- aluminum-doped 4H-SiC with a doping concentration of 10^18.82 cm⁻³, grown at 1600 °C and anion share 1: VASP (PBEsol with hybrid band edges) log₁₀ of the free-hole density nh in cm⁻³ 16.49, acceptor ionization energy EA 0.354 eV, log₁₀(compensating charge density/cm⁻³) 15, dopant supersaturation -0.414 eV